Sc2SnSb [Cmcm] by DFT-r2SCAN → Fermi-level DOS including spin-orbit effects 0.38 per eV per atom
Y4Bi2AsP [P2/m] by r2SCAN+rVV10 → Fermi-level DOS including spin-orbit effects 0.17 per eV per atom
SrPt2InSi [P4/nmm] by DFT-r2SCAN → Fermi-level DOS including spin-orbit effects 0.50 per eV per atom
La2PtGa10 [I4/mmm] by DFT-r2SCAN → Fermi-level DOS including spin-orbit effects 0.21 per eV per atom
Ba2AgAu [Pmc2_1] by DFT-r2SCAN → Fermi-level DOS including spin-orbit effects 0.62 per eV per atom
Ti6SnN [R-3m] by DFT-r2SCAN → Fermi-level DOS including spin-orbit effects 0.46 per eV per atom
La5CoSn2 [Pbam] by DFT-r2SCAN → Fermi-level DOS including spin-orbit effects 0.45 per eV per atom
BaIrCuGa2 [P4/mmm] by DFT-r2SCAN → Fermi-level DOS including spin-orbit effects 0.28 per eV per atom